{"compound": "reaction Ni(EtCp)2* + H* → Ni(EtCp)* + EtCpH* on Si-terminated NiSi2(111)", "system": "EtCpH: 1-ethylcyclopentadiene", "method": "harmonic transition-state theory on rev-vdW-DF2", "remark": "this method missed its lab check on barriers; the path may rise further; only an estimate, as no saddle converged", "log10 of the forward rate constant in s⁻¹ (200 °C, per site at unit coverages)": 0.8, "log10 of the forward rate constant in s⁻¹ (300 °C, per site at unit coverages)": 3.1, "log10 of the forward rate constant in s⁻¹ (400 °C, per site at unit coverages)": 4.7, "log10 of the backward rate constant in s⁻¹ (300 °C, per site at unit coverages)": -13.6}
{"compound": "gas-phase dissociative ionization e⁻ + SnF4(py) → SnF4 + pyridine⁺ + 2 e⁻", "system": "py: pyridine", "method": "PBE0-D3(BJ)//ωB97X-D3(BJ)", "remark": "not checked against measurements", "thermochemical threshold energy at 0 K [eV]": 10.23}
{"compound": "amorphous indium gallium oxide with an atomic In:Ga ratio of 2:1", "system": "12 O atoms (those within 4 Å of the defect) at an O vacancy (charge 0; the missing O was bonded to 4 In; nearest metals In at 1.9 Å, In at 2.1 Å, In at 2.2 Å, In at 2.6 Å and In at 3.6 Å)", "method": "r²SCAN", "remark": "not checked against measurements; a learned potential made the glass; it may ionize in a larger cell", "mean initial-state O 1s binding-energy shift (relative to the same atoms without the defect) [eV]": 0.09}
{"compound": "Si(110), with one H on each top Si atom", "system": "reaction Si-H* + Si2H6 → Si-SiH2(SiH3)* + H2, 1.25 nm² cell, gas at 10 Pa", "method": "transition-state theory on optB88-vdW//r2SCAN+rVV10", "remark": "r2SCAN+rVV10 missed its lab check on sticking probabilities; with estimated vibrations", "log10 of the net rate per site in s⁻¹, ignoring competing reactions (150 °C)": -25.5, "log10 of the net rate per site in s⁻¹, ignoring competing reactions (250 °C)": -20.3, "log10 of the net rate per site in s⁻¹, ignoring competing reactions (350 °C)": -16.8, "log10 of the net rate per site in s⁻¹, ignoring competing reactions (450 °C)": -14.3}
{"compound": "single Mo atom on Se-deficient freestanding monolayer 1H-WSe2, one Se atom removed from the top surface", "system": "at the energy maximum along the penetration reaction coordinate", "method": "r2SCAN+rVV10", "remark": "the top is a crossing of two electronic states", "deformation energy of the sheet [eV]": 3.75}
{"compound": "the aqueous cleavage of the Si-Si bond of SiH2-SiH2 in the ring SiH2(SiH2)4 (a cluster model of amorphous silicon) by HF2⁻", "system": "3 further explicit waters, etchant at 1 mol/L, associative path", "method": "ωB97M-V/C-PCM//B3LYP-D4", "remark": "this method missed its lab check; the change with temperature is unreliable; rough, as its top isn't a saddle", "log10 of the Eyring rate per bond in s⁻¹ (80 °C, 1 mol/L of etchant)": -0.3}
{"compound": "pair of C11b MoSi2(110) leads with 2.8 × 10¹⁴ atoms cm⁻² of N between them", "system": "bottom-to-top order, close-packed directions parallel", "method": "LAK + Landauer transport", "remark": "the same calculation in r2SCAN missed its lab check on sharp joins of pure metals; an idealized interface; sensitive to the cell, as the crystal has few channels", "specific resistance [fΩ m²]": 3.37, "mean electron reflection probability [%]": 26.0, "Landauer conductance per area [×10¹⁵ S/m²]": 0.07711}
{"compound": "lone iridium atom on a free-standing one-layer 1T-PtS2 membrane with two S vacancies, one in each face and as near each other as possible", "method": "RPBE on r2SCAN+rVV10 geometries", "remark": "not checked against measurements; the empty opening is metastable; a trap on the path costs more to leave; leaving the opening costs more", "barrier to pass through the sheet from where it lands [eV]": 1.50}
{"compound": "the gas-phase reaction Zn(NEtMe)2 → Zn(NEtMe) + NEtMe", "method": "a collision-limit estimate on CCSD(T)//PBE0-D3(BJ)", "remark": "not checked against measurements", "log10 of an upper bound on the high-pressure rate constant in s⁻¹ (200 °C)": -14.8, "log10 of an upper bound on the high-pressure rate constant in s⁻¹ (300 °C)": -8.6, "log10 of an upper bound on the high-pressure rate constant in s⁻¹ (400 °C)": -4.3}
{"compound": "gas-phase reaction SbH2(OH) → SbH + H2O", "method": "transition-state theory on ωB97M(2)//PBE0-D3(BJ)", "remark": "not checked against measurements; the products need a change of spin", "log10 of the high-pressure rate constant in s⁻¹ (200 °C)": -9.4, "log10 of the high-pressure rate constant in s⁻¹ (300 °C)": -5.4, "log10 of the high-pressure rate constant in s⁻¹ (400 °C)": -2.6}
{"compound": "non-crystalline In–Ga–Zn oxide with [In]:[Ga]:[Zn] = 2:2:1", "system": "O atom (bonded to 3 Ga at 1.86 to 1.89 Å), pristine structure from quench run 4", "method": "r2SCAN with semicore states", "remark": "such values missed their lab check; a learned potential made the glass", "quadrupole coupling C_Q of ¹⁷O [MHz]": 4.12}
{"compound": "H_i in a-In-Ga-Zn-O (In:Ga:Zn = 3:2:1)", "system": "9-site average, 2 In around the site", "method": "HSE", "remark": "a learned potential made the glass; not checked against measurements; in r2SCAN it would probably ionise first at some sites", "lowest single-hop barrier (charge -1, H moves among the metals) [eV]": 0.60}
{"compound": "interstitial oxygen in low-density amorphous InGaZnO4 (4.75 g/cm³)", "system": "at a site where it rests at charge 0 as a peroxide ion, with O bonded to Ga at 1.94 Å, Zn at 2.21 Å, and O bonded to Ga at 2.05 Å, In at 2.21 Å, Fermi level at the conduction band minimum, against ½O2", "method": "HSE", "remark": "a learned potential made the glass; not checked against measurements, and a related check on crystals missed; a single hole may be bound too weakly; one site in one model; includes a lasting rearrangement of the glass", "formation energy (charge -1) [eV]": -0.39}
{"compound": "Pt on free-standing pristine graphene under +2% biaxial strain (tensile)", "system": "at the energy maximum along the penetration reaction coordinate", "method": "r2SCAN+rVV10", "distance from the sheet's mid-plane [Å]": 0.53, "Bader charge of Pt [e]": 0.49, "Hirshfeld moment of Pt [μB]": 0.46, "net spin moment [μB]": 2, "shortest Pt-C distance [Å]": 1.96, "deformation energy of the sheet [eV]": 13.54}
{"compound": "isolated Na atom on free-standing monolayer 1H-MoS2 stretched biaxially by 2%, with two closest-spaced S vacancies on opposite faces", "system": "adatom at its adsorption site, supercell with 79 sheet atoms", "method": "HSE06+rVV10 on r2SCAN+rVV10 geometries", "highest filled level relative to the vacuum (on the atom's side) [eV]": -5.44, "lowest empty level relative to the vacuum (on the atom's side) [eV]": -4.23}
{"compound": "amorphous SiO2 after drying, with exposed, strained Si and a free OH coverage of 1.4 per nm²", "system": "SiCl4 adsorbed, cell footprint 1.45 nm²", "method": "transition-state theory on ωB97M-V//r2SCAN+rVV10", "remark": "not checked against measurements; one patch of a glass that a learned potential made; the slab has a lower form", "Arrhenius activation energy of molecular desorption (250 °C) [eV]": 0.51, "log10 of the rate constant of molecular desorption in s⁻¹ (150 °C)": 9.8, "log10 of the rate constant of molecular desorption in s⁻¹ (250 °C)": 11.0, "log10 of the rate constant of molecular desorption in s⁻¹ (350 °C)": 11.8, "log10 of the rate constant of molecular desorption in s⁻¹ (450 °C)": 12.3}
{"compound": "gaseous Ta(OMe)⁻", "system": "quartet, anion of: methoxotantalum", "method": "ωB97X-D3(BJ)", "zero-point energy [eV]": 1.097, "lowest harmonic wavenumber [cm-1]": 100, "highest harmonic wavenumber [cm-1]": 3032}
{"compound": "dissociation of adsorbed Mo(NH3)F6 into adsorbed Mo(NH2)F6 and H on Mo/N-terminated β-Mo2N(001)", "method": "rev-vdW-DF2", "remark": "this method puts whole depositions too far uphill", "reaction energy (each species adsorbed separately) [eV]": 0.19}
{"compound": "otherwise H-passivated Ge(001)-2×1 surface", "system": "reaction GeH3* → GeH* + H2(g) (elimination from an adsorbed fragment; the group's H leaves with one of its own H atoms) at the two atoms of one dimer (Ge-GeH3 and Ge-H), cell cross-section 2.56 nm² parallel to the surface", "method": "HSE06-D3(BJ)//r2SCAN+rVV10", "remark": "not checked against measurements; a higher saddle may lie on the way; the surface rearranged as it relaxed", "activation barrier [eV]": 1.78, "reverse barrier (from the adsorbed products) [eV]": 0.49}
{"compound": "reaction SiCH3* → CH3* + Si* on Si-terminated CoSi2(111) precovered with 16.1 Si per nm²", "system": "1.12 nm² of surface per periodic cell", "method": "r2SCAN+rVV10//rev-vdW-DF2", "remark": "the same calculation in rev-vdW-DF2 missed its lab check on clean surfaces' barriers", "activation barrier from the adsorbed reactant [eV]": 2.06, "reverse activation barrier from the separately adsorbed products [eV]": 2.38, "energy of the transition state less that on the clean surface, both relative to the gas [eV]": 1.16}
{"compound": "substitutional fluorine defect (F_O) in a junction of orthorhombic Hf0.5Zr0.5O2 between two W(001) slabs", "system": "2.1 Å from the terminating plane of the electrode at interface 1, local bonding 2 Hf + 1 W, density per area 7.5×10¹³ cm⁻²", "method": "r²SCAN", "remark": "one site in one model; not checked against measurements", "formation energy at the electrode's Fermi level (against F2 molecules and O2 molecules) [eV]": 0.53}
{"compound": "wet-etch step in which HF and H3O⁺ in water jointly break the Si-N bond of the SiCN cluster model Si(OH)3-N(CH3)2", "system": "extra explicit H2O: 3, etchant: 1 mol/L, preassociated, mechanism: associative", "method": "ωB97M-V/SMD//B3LYP-D4", "remark": "this method missed its lab check; ωB97M-V's Si-N barriers are far below those from measured etch rates", "Gibbs energy barrier at 25 °C (largest rise from the reactants or any minimum reached first) [kJ/mol]": 32.5, "log10 of the Eyring rate per bond in s⁻¹ (25 °C, 1 mol/L of preassociated etchant)": 7.1}
{"compound": "gas-phase reaction cyclo[CH(CH(CH3)2)CH2CH2CH(CH3)CH2CH2] → cyclo[CH(CH(CH3)2)CH2CH2CH(CH3)CHCH] + H2", "method": "CCSD(T)//PBE0-D3(BJ)", "remark": "not checked against measurements", "reaction enthalpy at 298 K [kJ/mol]": 114.1}
{"compound": "gas-phase DEA pathway of Sn(NH2)2 with Sn(NH2)⁻ as the ionic fragment and NH2 as the neutral fragment", "method": "r2SCAN-D4//ωB97X-D3(BJ)", "remark": "not checked against measurements", "thermochemical threshold energy at 0 K [eV]": 2.39}